Simulation summary

compound & space group & system & theory & result \\
\hline
PtPbS & Pca21 & - & PBEsol & density of states within about 0.4 eV of the Fermi level 0.175 states/eV per atom; shear modulus (Hill average) 52.61 GPa; Young's modulus (Hill average) 137.5 GPa; Poisson's ratio (Hill average) 0.306; longitudinal speed of sound in a polycrystal 3.968 km/s; transverse speed of sound in a polycrystal 2.096 km/s \\
HgSnS2 & P4/mmm & - & vdW-DF2 & density of states within about 0.4 eV of the Fermi level 0.288 states/eV per atom; shear modulus (Hill average) 19.80 GPa; Young's modulus (Hill average) 52.10 GPa; highest zone-centre vibration of the computed cell 194.4 cm⁻¹; Poisson's ratio (Hill average) 0.315 \\
Pt3NbSe2Te6 & P3m1 & - & LDA & density of states within about 0.4 eV of the Fermi level 0.523 states/eV per atom \\
Hf4GeSi & I422 & - & HSE06 & density of states within about 0.4 eV of the Fermi level 0.326 states/eV per atom \\
Sr2MgAlIn2 & P1 & - & r2SCAN+D3(BJ) & density of states within about 0.4 eV of the Fermi level 0.390 states/eV per atom \\
In4PTe3 & Pm-3m & - & r²SCAN & density of states within about 0.4 eV of the Fermi level 0.317 states/eV per atom \\
Ru & Cmcm & - & TM & density of states within about 0.4 eV of the Fermi level 0.822 states/eV per atom \\
Sc3PtCu2 & P2/m & - & LDA & density of states within about 0.4 eV of the Fermi level 0.726 states/eV per atom \\
In2AlBSb4 & P-42m & - & PBEsol & density of states within about 0.4 eV of the Fermi level 0.099 states/eV per atom; shear modulus (Hill average) 26.89 GPa; Young's modulus (Hill average) 69.34 GPa; elastic constant C11 80.54 GPa; elastic constant C12 42.50 GPa; elastic constant C13 42.02 GPa \\
LaLuAg2Cu2Zn6 & Imm2 & - & r2SCAN+D4 & density of states within about 0.4 eV of the Fermi level 0.441 states/eV per atom; energy of mixing from LaAgCuZn3 and LuAgCuZn3 in the P-6m2 structure 8.475 meV/atom \\
Ni2SnPbO6 & R3 & - & PBEsol & density of states within about 0.4 eV of the Fermi level 0.418 states/eV per atom; spin polarisation near the Fermi level 4.87 %; highest zone-centre vibration of the computed cell 551.8 cm⁻¹; largest spin moment on one atom 1.525 μB \\
NiPt2Au9 & C2/m & +3% biaxial strain in the (001) plane & r²SCAN & density of states within about 0.4 eV of the Fermi level 0.540 states/eV per atom; energy relative to the unstrained cell 13.08 meV/atom; mean in-plane stress, positive in tension 4.073 GPa \\
BaMgGa3 & F222 & - & PBEsol & density of states within about 0.4 eV of the Fermi level 0.353 states/eV per atom \\
Nb2Mo2SSe7 & P3m1 & - & r2SCAN+SOC & density of states within about 0.4 eV of the Fermi level 0.381 states/eV per atom \\
Ga2SbTeSe3 & Cm & - & MVS & density of states within about 0.4 eV of the Fermi level 0.363 states/eV per atom \\
Ca2ScWO6 & C2/m & - & LDA & density of states within about 0.4 eV of the Fermi level 0.359 states/eV per atom \\